Compound & Space group & Theory & Result \\
\hline
Ag1 Si1 Zr1 & P$\bar{6}$m2 & DFT (r2SCAN) & unscreened plasma energy of free electrons 2.67 eV; least unscreened plasma energy over polarisations 2.30 eV; lowest plasmon 4.41 eV; width of clear window above plasmon 0.00 eV; sunlight absorbed by an opaque piece 46 %; daylight through a 10 nm film 24 % \\
Mn1 Nb6 Rh1 & Pm$\bar{3}$ & DFT (r2SCAN) & plasma frequency 2.34 eV; rms Fermi velocity 2.07 ×10⁵ m/s; resistivity times mean free path 21.9 ×10⁻¹⁶ Ω m² \\
La2Ni4SbAs3 & P-4m2 & DFT (r2SCAN) & band centre from the Fermi level (filled shells, Sb 5s) -10.03 eV; electrons per atom (filled shells, Sb 5p) 3.3; band centre from the Fermi level (filled shells, Sb 5p) -4.10 eV; electrons per atom (filled shells, As 4s) 1.6; band centre from the Fermi level (filled shells, As 4s) -11.64 eV; electrons per atom (filled shells, As 4p) 3.7 \\
Ba4CaInAl5 & P-6m2 & DFT (r2SCAN) & absorption of a small sphere in water (400 to 700 nm) 18 μm²/μm³; absorption of a small sphere in water (700 to 1350 nm) 6.6 μm²/μm³ \\
B2 Co2 Mg1 & Fddd & DFT (r2SCAN) & colour CIELAB (L*) 73; colour CIELAB (a*) 6; colour CIELAB (b*) 5; colour CIELAB (C*) 8 \\
Ba2Al3O6F & P-1 & DFT (r2SCAN) & mean Bader basin volume (Ba) 24.5 Å³; mean Bader basin volume (Al) 3.6 Å³; mean Bader basin volume (O) 18.1 Å³; mean Bader basin volume (F) 15.1 Å³ \\
Ag1 O8 P2 Sb1 & P$\bar{3}$ & DFT (r2SCAN) & formation energy -1.81 eV per atom \\
CaMgAg4Zn2 & R-3m & DFT (r2SCAN) & mean Bader basin volume (Ca) 13.7 Å³; mean Bader basin volume (Mg) 5.9 Å³; mean Bader basin volume (Ag) 23.8 Å³; mean Bader basin volume (Zn) 17.2 Å³ \\